Computed values

hexagonal V2CO (P63/mmc, #194), under +3.6% shear between [0001] and [1-100]
functional: DFT-PBEsol
density of states within about 0.2 eV of the Fermi energy: 0.621 states/eV per atom
strain energy: 3.536 meV per atom
shear component of the stress tensor: 3.392 GPa

hexagonal NbVFe6 intermetallic (P-6m2, #187)
functional: DFT (LDA)
density of states within about 0.2 eV of the Fermi energy: 1.517 states/eV per atom
spin polarisation in the vicinity of the Fermi level: -20.76 %
maximum local spin moment: 0.705 μB

orthorhombic Mo3B4 (molybdenum boride) (Immm, #71), using the Cr3B4 cell parameters
functional: HISS+SOC
density of states within about 0.2 eV of the Fermi energy: 0.244 states/eV per atom

hexagonal La6CoSn2 intermetallic (P-62m, #189), (0001) biaxial strain, ε = -1.5%
functional: DFT-PBEsol
density of states within about 0.2 eV of the Fermi energy: 1.288 states/eV per atom
strain energy: 3.203 meV per atom
mean in-plane stress (negative in compression): -1.238 GPa

tetragonal Ru2NiAl2 intermetallic (I4mm, #107)
functional: LAK
density of states within about 0.2 eV of the Fermi energy: 0.913 states/eV per atom

Co2AlSi2 (P-3m1), -1% biaxial strain in the (0001) plane
functional: revTPSS
density of states within about 0.2 eV of the Fermi energy: 0.281 states/eV per atom

Hf2TiSe4Te2 (C2/m)
functional: DFT (LDA)
density of states within about 0.2 eV of the Fermi energy: 0.296 states/eV per atom

tetragonal LaRuPb intermetallic (P4/nmm, #129)
functional: optB88-vdW
density of states within about 0.2 eV of the Fermi energy: 1.029 states/eV per atom

orthorhombic BaCuGa2 intermetallic (Cmcm, #63)
functional: SOGGA
density of states within about 0.2 eV of the Fermi energy: 0.462 states/eV per atom

orthorhombic LuFeGe2 (lutetium iron germanide) (Cmcm, #63), -4.5% biaxial strain in (001), no Poisson relaxation
functional: DFT-PBEsol
density of states within about 0.2 eV of the Fermi energy: 0.772 states/eV per atom
strain energy: 58.06 meV per atom
mean in-plane stress (negative in compression): -13.67 GPa

RhPdP (P4/nmm), on the lattice of RhPdAs
functional: DFT (LDA)
density of states within about 0.2 eV of the Fermi energy: 0.171 states/eV per atom

Nb3Al2Mo4 (P-3m1)
functional: TASK
density of states within about 0.2 eV of the Fermi energy: 0.545 states/eV per atom

MnCu4S5 (I-4), -1% biaxial strain in the (001) plane
functional: DFT-r2SCAN
density of states within about 0.2 eV of the Fermi energy: 0.504 states/eV per atom
spin polarisation in the vicinity of the Fermi level: 32.30 %
maximum local spin moment: 2.495 μB

Sn2SiGe2 (R3m), +1.2% biaxial strain in the (0001) plane
functional: DFT-PBEsol
density of states within about 0.2 eV of the Fermi energy: 0.105 states/eV per atom
strain energy: 2.506 meV per atom
mean in-plane stress (negative in compression): 1.294 GPa

orthorhombic Sr3C (strontium carbide) (Cmme, #67)
functional: rev-vdW-DF2
density of states within about 0.2 eV of the Fermi energy: 1.006 states/eV per atom

Sn3Ge (I-42d), on the lattice of Sn3Pb
functional: DFT-r2SCAN
density of states within about 0.2 eV of the Fermi energy: 0.521 states/eV per atom

rhombohedral In4Pb3 intermetallic (R-3m, #166), using the In4Sn3 cell parameters
functional: DFT-PBEsol
density of states within about 0.2 eV of the Fermi energy: 0.551 states/eV per atom

ZrTiTa2N4 (Pmm2), -1% biaxial strain in the (001) plane
functional: DFT-PBEsol
density of states within about 0.2 eV of the Fermi energy: 0.359 states/eV per atom
strain energy: 4.539 meV per atom
mean in-plane stress (negative in compression): -6.836 GPa

tetragonal CoPt6In intermetallic (P4/mmm, #123), (001) biaxial strain, ε = -1%
functional: DFT-r2SCAN
remark: not the ground state
density of states within about 0.2 eV of the Fermi energy: 0.750 states/eV per atom
spin polarisation in the vicinity of the Fermi level: 3.25 %
maximum local spin moment: 2.352 μB
strain energy: 2.780 meV per atom
mean in-plane stress (negative in compression): -2.872 GPa

tetragonal Ca2Ir4LiSi3 (calcium iridium lithium silicide) (P-4m2, #115)
functional: AM05
density of states within about 0.2 eV of the Fermi energy: 0.341 states/eV per atom

Sr3Tl (P4/mmm), on the lattice of Sr3Al
functional: DFT-PBEsol
remark: doubtful
density of states within about 0.2 eV of the Fermi energy: 1.046 states/eV per atom
mean magnitude of the group velocity on the Fermi surface: 2.836 10⁵ m/s

HfMnPtRh (F-43m)
functional: DFT-PBEsol
density of states within about 0.2 eV of the Fermi energy: 0.783 states/eV per atom
mean magnitude of the group velocity on the Fermi surface: 4.562 10⁵ m/s
spin polarisation in the vicinity of the Fermi level: -19.01 %
maximum local spin moment: 3.782 μB

orthorhombic MoPtGa intermetallic (Cmmm, #65), uniaxial [100] strain of +1%
functional: DFT-PBEsol
density of states within about 0.2 eV of the Fermi energy: 0.626 states/eV per atom
strain energy: 0.509 meV per atom
uniaxial tensile stress (negative in compression): 0.724 GPa

NbMoF6 (P4/mmm)
functional: vdW-DF-cx
density of states within about 0.2 eV of the Fermi energy: 0.687 states/eV per atom
spin polarisation in the vicinity of the Fermi level: 12.00 %
maximum local spin moment: 1.982 μB